diamond cubic Si (space group Fd-3m), vacancy of Si next to interstitial Li, charge +1, spin 1, about Cs symmetry, nucleus: Si with 4 Si at 2.36 to 2.38 Å, 6.86 Å from the atom with the most spin by r2SCAN on HSE06 geometries (remark: the isotropic part lacks core polarization) -> isotropic ²⁹Si hyperfine coupling a -11.1 MHz, axial ²⁹Si hyperfine coupling b (A∥ = a + 2b) -2.43 MHz